We ran DD-PBE0 on HSE06 geometries on Sb on N's site in wurtzite AlN (space group P63mc) (charge +3, spin 3/2, about C3v symmetry, nucleus: Al with 4 N at 1.87 to 1.98 Å, 1 Sb at 2.54 Å and 3 Al at 2.55 Å, 2.54 Å from the atom with the most spin) (remark: the ground state is unsure) and found that its ²⁷Al quadrupolar coupling constant is 8.39 MHz and its site spin magnetisation (Voronoi-cell integration) is 0.042 electrons. We ran r2SCAN on HSE06 geometries on substitutional Zr on the Al site neighboring substitutional La on the Al site in α-Al2O3 (charge 0, spin 1/2, about C3 symmetry, nucleus: Al with 6 O at 1.83 to 2.00 Å, 2.89 Å from the atom with the most spin, mean of 3 alike) and found that its ²⁷Al quadrupolar coupling constant is 3.85 MHz and its site spin magnetisation (Voronoi-cell integration) is 0.002 electrons.